Computed values

With DFT-r2SCAN, we obtain for Zr3Nb2Si3C in Pc, #7 a net magnetic moment of 0.0 μB/atom.
Calculations on lanthanum metaborate in Pca2_1, #29 with DFT-HSE06 yield a net magnetic moment of 0.0 μB/atom.
Calculations on CuSn3S8 in P-3m1, #164 with DFT-PBEsol (remark: the magnetic order is undecided) yield a net magnetic moment of 0.1 μB/atom.
With r2SCAN+U, we obtain for nickel germanate in Fd-3m, #227 a net magnetic moment of 0.0 μB/atom.